Computed values

Task: estimate the LDA result for the (010) facet of orthorhombic PtNiSi₂ [No. 31] (t_film = 5.4 Å).
Answer: D(E) averaged from about 0.2 eV below to about 0.2 eV above EF 0.624 states/eV per atom

Task: estimate the GGA-PBEsol result for orthorhombic CaC₂ [No. 63].
Answer: D(E) averaged from about 0.2 eV below to about 0.2 eV above EF 0.184 states/eV per atom

Task: estimate the GGA-PBE result for the (101) facet of tetragonal AlIn [No. 123] (t_film = 7.7 Å).
Answer: D(E) averaged from about 0.2 eV below to about 0.2 eV above EF 0.422 states/eV per atom

Q: What does GGA-PBE give for a (111) thin film of Rh (roughly 11 Å in thickness, outermost Rh sites occupied by Co)?
A: The D(E) averaged from about 0.2 eV below to about 0.2 eV above EF is 1.447 states/eV per atom, the electron spin polarization in an energy window around EF is -18.73 % and the maximum local spin moment is 1.948 μ_B.

Q: What does GGA-PBE give for orthorhombic Nb₃CN₂ [No. 71]?
A: The D(E) averaged from about 0.2 eV below to about 0.2 eV above EF is 0.431 states/eV per atom.

Q: What does WC give for the (111) surface of L12 ScPd3 [Pm-3m] (9.1 Å film)?
A: The D(E) averaged from about 0.2 eV below to about 0.2 eV above EF is 0.685 states/eV per atom.

Task: estimate the GGA-PBE result for the (110) facet of tetragonal Ti₂CN [No. 123] (t_film = 6.4 Å).
Answer: D(E) averaged from about 0.2 eV below to about 0.2 eV above EF 0.310 states/eV per atom

Task: estimate the GGA-PBEsol result for the (110) facet of cubic Ru₂FeSn [No. 225] (t_film = 4.3 Å).
Answer: D(E) averaged from about 0.2 eV below to about 0.2 eV above EF 1.430 states/eV per atom, electron spin polarization in an energy window around EF 18.03 % and maximum local spin moment 2.538 μ_B

Q: What does r²SCAN give for a (110) thin film of LiAg (roughly 13 Å in thickness, outermost Li sites occupied by Hf)?
A: The D(E) averaged from about 0.2 eV below to about 0.2 eV above EF is 0.504 states/eV per atom.

Task: estimate the rev-vdW-DF2 result for a 2D slab of 1T-TiSe₂ (2L).
Answer: D(E) averaged from about 0.2 eV below to about 0.2 eV above EF 0.306 states/eV per atom

Q: What does GGA-PBEsol give for the (101̄0) facet of trigonal Ta₂NbC₃ [No. 164] (t_film = 8.2 Å)?
A: The D(E) averaged from about 0.2 eV below to about 0.2 eV above EF is 0.371 states/eV per atom.

Task: estimate the GGA-PBEsol result for the (110) facet of orthorhombic CrB₄ [No. 71] (t_film = 9.7 Å) (remark: doubtful).
Answer: D(E) averaged from about 0.2 eV below to about 0.2 eV above EF 0.320 states/eV per atom

Q: What does LDA give for the (111) facet of L12 PtNi₃ [No. 221] (t_film = 8.3 Å)?
A: The D(E) averaged from about 0.2 eV below to about 0.2 eV above EF is 1.727 states/eV per atom, the electron spin polarization in an energy window around EF is -66.88 % and the maximum local spin moment is 0.720 μ_B.

Task: estimate the GGA-PBE result for a (010) thin film of AuCuSn₂ (thickness ≈ 11 Å, indexed as {0001} in the underlying hexagonal cell).
Answer: D(E) averaged from about 0.2 eV below to about 0.2 eV above EF 0.535 states/eV per atom

Q: What does rev-vdW-DF2 give for In2AsBi [P4mm]?
A: The D(E) averaged from about 0.2 eV below to about 0.2 eV above EF is 0.298 states/eV per atom and the average vF is 5.879 10⁵ m/s.

Q: What does r²SCAN give for the (110) surface of Ti2ZrCN2 [I4/mmm] (8.8 Å film)?
A: The D(E) averaged from about 0.2 eV below to about 0.2 eV above EF is 0.285 states/eV per atom.

Q: What does PBE+D3(BJ) give for a 2D slab of rhombohedral BeSiCTe [No. 160] (2L)?
A: The D(E) averaged from about 0.2 eV below to about 0.2 eV above EF is 0.190 states/eV per atom.

Task: estimate the GGA-PBE result for the (100) surface of Zr2Si3Ge [C2] (4.5 Å film).
Answer: D(E) averaged from about 0.2 eV below to about 0.2 eV above EF 0.594 states/eV per atom

Q: What does GGA-PBE give for the (100) facet of tetragonal YNi₂B₂C [No. 139] (t_film = 3.5 Å)?
A: The D(E) averaged from about 0.2 eV below to about 0.2 eV above EF is 0.578 states/eV per atom.

Task: estimate the optB88-vdW result for a 2D slab of trigonal HfTe₂ [No. 164] (3L).
Answer: D(E) averaged from about 0.2 eV below to about 0.2 eV above EF 0.270 states/eV per atom

Q: What does r²SCAN give for the (110) facet of L10 NiCu (t_film = 10.5 Å)?
A: The D(E) averaged from about 0.2 eV below to about 0.2 eV above EF is 1.323 states/eV per atom.

Task: estimate the r²SCAN result for the (001) facet of rutile VO₂ [No. 136] (t_film = 5.6 Å).
Answer: D(E) averaged from about 0.2 eV below to about 0.2 eV above EF 0.384 states/eV per atom, electron spin polarization in an energy window around EF 100 % and maximum local spin moment 1.142 μ_B

Task: estimate the GGA-PBE result for the (100) surface of Pt2Si [I4/mmm] (5.9 Å film) (remark: doubtful).
Answer: D(E) averaged from about 0.2 eV below to about 0.2 eV above EF 0.379 states/eV per atom

Q: What does GGA-PBEsol give for the (112̄0) facet of rhombohedral Ti₄C₃N [No. 166] (t_film = 7.6 Å)?
A: The D(E) averaged from about 0.2 eV below to about 0.2 eV above EF is 0.332 states/eV per atom.